Computed values

r²SCAN predicts that an O atom (bonded to 1 In, 1 Ga and 1 Zn at 1.84 to 2.18 Å) in low-density amorphous structure of InGaZnO4 at 4.75 grams per cubic centimetre (quenched, defect-free, sample ID 5) (remark: such values missed their lab check; a learned potential made the glass) has a NQCC C_Q for ¹⁷O of 4.51 MHz and an electric field gradient asymmetry parameter of 0.06.